We ran r²SCAN+U on Ac2MnScO6 in P4/mmm and found that its absorption cross section per particle volume (C_abs/V) for a small sphere immersed in water, 400 to 700 nm is 1.1 μm²/μm³ and its absorption cross section per particle volume (C_abs/V) for a small sphere immersed in water, 700 to 1350 nm is 9.2 μm²/μm³.

We ran r²SCAN+rVV10 on hexagonal Ni₂PTe₂ in No. 194 and found that its absorption cross section per particle volume (C_abs/V) for a small sphere immersed in water, 400 to 700 nm is 18 μm²/μm³ and its absorption cross section per particle volume (C_abs/V) for a small sphere immersed in water, 700 to 1350 nm is 5.4 μm²/μm³.

When rhombohedral In₃Ag in No. 166 is calculated with r2SCAN meta-GGA, the absorption cross section per particle volume (C_abs/V) for a small sphere immersed in water, 400 to 700 nm is 5.6 μm²/μm³ and the absorption cross section per particle volume (C_abs/V) for a small sphere immersed in water, 700 to 1350 nm is 1.6 μm²/μm³.

When orthorhombic Al₁₀Ru₂Mg in No. 63 is calculated with r2SCAN meta-GGA, the absorption cross section per particle volume (C_abs/V) for a small sphere immersed in water, 400 to 700 nm is 8.9 μm²/μm³ and the absorption cross section per particle volume (C_abs/V) for a small sphere immersed in water, 700 to 1350 nm is 3.9 μm²/μm³.

When CrB-type GaPr is calculated with r2SCAN meta-GGA, the absorption cross section per particle volume (C_abs/V) for a small sphere immersed in water, 400 to 700 nm is 16 μm²/μm³ and the absorption cross section per particle volume (C_abs/V) for a small sphere immersed in water, 700 to 1350 nm is 7.2 μm²/μm³.

When LaRhZn2 in Cmcm is calculated with r2SCAN meta-GGA, the absorption cross section per particle volume (C_abs/V) for a small sphere immersed in water, 400 to 700 nm is 16 μm²/μm³ and the absorption cross section per particle volume (C_abs/V) for a small sphere immersed in water, 700 to 1350 nm is 6.0 μm²/μm³.

We ran r²SCAN+rVV10 on rhombohedral BiSnNi in No. 166 and found that its absorption cross section per particle volume (C_abs/V) for a small sphere immersed in water, 400 to 700 nm is 15 μm²/μm³ and its absorption cross section per particle volume (C_abs/V) for a small sphere immersed in water, 700 to 1350 nm is 4.9 μm²/μm³.

We ran r2SCAN meta-GGA on tetragonal Ga₃Ta₅ in No. 140 and found that its absorption cross section per particle volume (C_abs/V) for a small sphere immersed in water, 400 to 700 nm is 11 μm²/μm³ and its absorption cross section per particle volume (C_abs/V) for a small sphere immersed in water, 700 to 1350 nm is 4.8 μm²/μm³.